Simulation summary

When tetragonal Ba3SrHf4O12 (I4/mmm, #139) is calculated with r2SCAN, the bulk modulus is 164 GPa.

When A15 W3Si is calculated with r2SCAN, the bulk modulus is 297 GPa.

When triclinic Ca7AgCu6O12Cl4 (P1, #1) is calculated with r2SCAN+rVV10, the bulk modulus is 86 GPa.

We ran r2SCAN on monoclinic LaAu3O6 (C2/c, #15) and found that its bulk modulus is 100 GPa.

When NiZnSi (Pnma) is calculated with r2SCAN, the bulk modulus is 136 GPa.

We ran r2SCAN on cubic La3GaO (Pm-3m, #221) and found that its bulk modulus is 72 GPa.

We ran r2SCAN on W2Be3Si (Cmcm) and found that its bulk modulus is 238 GPa.

When monoclinic Ti6O7N3 (Cm, #8) is calculated with r2SCAN, the bulk modulus is 205 GPa.

We ran r2SCAN on rhombohedral KVF6 (R-3m, #166) and found that its bulk modulus is 23 GPa.

We ran r2SCAN+U on orthorhombic LiCrSiO4 (Pnma, #62) and found that its bulk modulus is 142 GPa.

When orthorhombic In3SbSe3 (Pnma, #62) is calculated with r2SCAN+rVV10, the bulk modulus is 31 GPa.

When rhombohedral CuPF6 (R-3, #148) is calculated with r2SCAN+rVV10, the bulk modulus is 34 GPa.